Calculated properties

DFT-PBE run on beta-Li2SO4 in P2_1/c, -3% uniaxial deformation along [010] finished: longest center-to-vertex distance in the O coordination polyhedron = 1.493 Å, ⟨ε_⊥⟩ = 0.992 %
DFT-PBEsol run on W3MoO12 in Amm2, -2% uniaxial deformation along [100] finished: longest center-to-vertex distance in the O coordination polyhedron = 1.895 Å, ⟨ε_⊥⟩ = 0.753 %